Computed values

- zincite (zinc monoxide), N interstitial defect, charge state +1, 2 unpaired electrons: DFT-PBEsol (remark: from a small supercell, whose images affect the defect strongly) smallest eigenvalue of the on-site force-constant matrix of N 1.8 eV/Å², on-site force constant of N along the intermediate principal axis 10.7 eV/Å², on-site spring constant k_max of nitrogen in the direction of greatest stiffness 54.4 eV/Å²